Computed values

[RPBE//r2SCAN+rVV10] GaN(10-10):OH,H (one OH per top Ga, one H per top N) + 6.1 HF nm⁻², removal of one surface atom as GaF3(g), surface area of 0.99 nm² per cell (remark: not checked against measurements; a rebuilt layer, which a real surface needn't reach; an upper bound): minimum removal energy over the sites sampled, any ligands coming from the surface = 3.81 eV
[PBEsol ΔSCF on r2SCAN+rVV10 geometries] bare Si(111), with adatoms and rest atoms (2×2), C atom (in CH3AlCl; bonded to 3 H and Al) of reacted AlMe2Cl (split into CH3AlCl (on Si) and CH3 (on Si)), at a coverage of 0.65/nm² (remark: its lab check passed, but had no case like this; the real surface's full reconstruction is left out; other products may be lower): BE(C 1s) relative to E_vac of the surface prior to adsorption (single-line experimental calibration) = 288.59 eV
[HSE06 hybrid DFT] β-Ga2O3, Al–Ti defect pair (Al_Ga–Ti_Ga), charge 0, spin 1/2, on the Ga site with 6 O at a mean 2.00 Å and the Ga site with 6 O at a mean 2.00 Å, about C1 symmetry, nucleus: Ga with 4 O at 1.83 to 1.87 Å, 3.29 Å from the atom with the most spin: ∫(ρ↑ − ρ↓) dV over the atom's Voronoi cell = 0.003 electrons, atomic s spin population ρ_s (PAW sphere) = 0.002 electrons, site-projected net spin of p character (PAW sphere) = 0.002 electrons
[RPBE on r2SCAN geometries] B-for-Ni substitution in amorphous Ni55W45, average over sites (remark: not checked against measurements; a learned potential made the glass; some hops differ from the host atom's; only 2 sites gave a value; sites were chosen for an easy hop of the host's atom): defect-pair binding energy with a neighbouring V_Ni (positive: attractive, negative: repulsive) = 0.12 eV
[LAK on r2SCAN geometries] a-GaZnO (Ga:Zn = 1:5), O atom (bonded to 4 Zn at 1.93 to 1.96 Å), melt-quench model no. 6, without defects (remark: such values missed their lab check; a learned potential made the glass; the sign means little, as η is near 1): NQCC C_Q for ¹⁷O = 1.21 MHz
[PBEsol on HSE06 geometries] B1 MgO, Al–H defect pair (Al_Mg–H_i), charge +1, spin 1/2, about Cs symmetry, nucleus: Mg with 1 H at 1.91 Å and 6 O at 2.08 to 2.18 Å, 1.91 Å from the atom with the most spin (remark: this charge is never the stable one; the isotropic part lacks core polarization): A_iso(²⁵Mg) = 1.89 MHz, axial component b of the ²⁵Mg hyperfine tensor (A_∥ = A_iso + 2b) = -0.46 MHz
[DFT-LDA] wurtzite GaN with 16.7% Mg and 16.7% Sn on the cation sublattice, unstressed single-domain crystal, disorder represented by a single Ga32Mg8Sn8N48 quasirandom cell (remark: not checked against measurements): e33 = 1.13 C m⁻², e31 = -0.54 C m⁻², e15 = -0.37 C m⁻², piezoelectric stress constant e31,f of a clamped thin film = -0.89 C m⁻²
[HSE06 hybrid DFT] alpha-Al2O3 [#167], Ag substituting for Al (Ag_Al), charge +1, spin 1/2, about C1 symmetry, nucleus: Ag with 6 O at 1.96 to 2.12 Å, part of the defect and with the most spin: ∫(ρ↑ − ρ↓) dV over the atom's Voronoi cell = 0.338 electrons, atomic s spin population ρ_s (PAW sphere) = -0.005 electrons, site-projected net spin of p character (PAW sphere) = -0.007 electrons, d contribution to the site's PAW-sphere spin magnetisation = 0.358 electrons
[transition-state theory with Eckart tunneling on PW6B95-D3(BJ)//ωB97X-D3(BJ)] gas-phase ligand exchange Cu(hfac)(cod) + AlH3 → CuH(cod) + AlH2(hfac), cod: 1,5-cyclooctadiene, hfac: hexafluoroacetylacetonate (remark: not checked against measurements; in ωB97M-V at 300 °C it's limited by collisions, so only an upper bound; overstated, as the saddle lies below the reactants): log10 of the high-pressure-limit rate constant (cm³ molecule⁻¹ s⁻¹) at 100 °C = -9.4, log10 of the high-pressure-limit rate constant (cm³ molecule⁻¹ s⁻¹) at 200 °C = -9.3, log10 of the high-pressure-limit rate constant (cm³ molecule⁻¹ s⁻¹) at 300 °C = -9.3, log10 of the high-pressure-limit rate constant (cm³ molecule⁻¹ s⁻¹) at 400 °C = -9.3
[r2SCAN with semicore states] a-InGaO (In:Ga = 3:1), Ga atom (bonded to 6 O at 1.87 to 2.17 Å), melt-quench model no. 5, without defects (remark: such values missed their lab check; a learned potential made the glass): C_Q (e²qQ/h) of ⁷¹Ga = 14.3 MHz
[r2SCAN on r2SCAN+rVV10 geometries] F-terminated amorphous HfO2 (6.7 F nm⁻²), O atom (bonded to H and C; donating an H bond to F) of intact adsorbed HCOOH, at a coverage of 0.84/nm² (remark: one small patch, and a learned potential made the glass; the surface is metastable, as it has a lower form; at best metastable, as a reacted form is lower; a bond of the surface opens): O Bader charge (ground state) = -1.21 e
[r2SCAN+rVV10] low-cristobalite SiO2(101) carrying 4.9 single silanol (≡Si–OH) sites per nm², etch step (*O)ZrF3 + H2O(g) → *OH + ZrF3(OH)(g) (H2O breaking the last Zr-O back bond; once the site has reacted with 2 HF; Zr in place of the reacting Si atom; the site also has a dative bond to *OH), simulation cell of 1.63 nm²: vacuum-referenced highest occupied eigenvalue of the slab prior to the step = -8.51 eV, lowest unoccupied level of the slab relative to the vacuum level before reaction = -2.16 eV, highest occupied orbital energy ε_HOMO of the slab relative to E_vac (post-step, any volatile product removed) = -7.87 eV, vacuum-referenced energy of the slab's lowest unoccupied state after reaction and desorption of any volatile product = -1.40 eV
[B2GP-PLYP-D3(BJ)//ωB97X-D3(BJ)] WF5(thf)⁺ + F dissociative-ionization channel of gas-phase WF6(thf) (one electron in, 2 electrons out), thf: tetrahydrofuran (remark: not checked against measurements): E_th (thermochemical, 0 K) = 11.29 eV
[HSE06 hybrid DFT] tetragonal rutile SnO2, Cr substituting for Sn (Cr_Sn), charge 0, spin 1, about D2h symmetry, nucleus: O with 1 Cr at 1.96 Å and 2 Sn at 2.08 Å, 1.96 Å from the atom with the most spin, mean of 4 alike: ¹⁷O principal hyperfine coupling constant (smallest in magnitude) = 0.38 MHz, oxygen-17 hyperfine interaction tensor eigenvalue with the middle absolute value = 1.01 MHz, ¹⁷O principal hyperfine coupling constant (largest in magnitude) = 6.19 MHz, core spin-polarisation contribution to A_iso(¹⁷O) = -0.91 MHz
[RPBE-D3//r2SCAN+rVV10] SiH2(NHtBu)2 adsorbed on Ge(100)-(2×1), with one OH and one H on each dimer, and every OH on the same side of the row, undissociated, 0.39 molecules/nm² (remark: not checked against measurements; at best metastable, as a reacted form is lower in r2SCAN+rVV10): adsorption energy E_ads (negative = exothermic) = -0.90 eV
[PBEsol on r2SCAN+rVV10 geometries] polar o-phase (Pca21) ZrO2 (001) film with 6 layers of metal ions and vacuum on both sides, c polar, 53 Å² 1×2 cell, 2 × (OH⁻ on the P+ surface, H⁺ on the P− surface), 2 Sc replacing Zr in the outermost cation layer at P−, 1 oxygen vacancy per cell (remark: the same calculation in r2SCAN+rVV10 missed its lab check; the doped film is only metastable with the dopants in the middle; includes a lasting rearrangement of the host with the dopants in the middle; includes a rearrangement of a face with the dopants in the middle): segregation energy from the film center, negative if favorable = -0.320 eV per Sc